{"formula": "InGaZnO₄ in a low-density amorphous state at 5.53 g/cm³", "case": "O atom (of a hydroxyl; neighbours Zn at 2.05 Å (which has 4 O), In at 2.16 Å (6 O), In at 2.57 Å (6 O); H at 0.968 Å; 0.97 Å from the defect) at interstitial H (charge +1; as a hydroxyl; nearest metals Zn at 2.4 Å, In at 2.6 Å, In at 2.7 Å, Ga at 2.9 Å and In at 3.4 Å)", "xc": "HSE06 on r²SCAN geometries", "remark": "such values missed their lab check; a learned potential made the glass; includes a lasting rearrangement of the glass", "C_Q (e²qQ/h) of ¹⁷O [MHz]": -6.06, "EFG asymmetry parameter η": 0.20}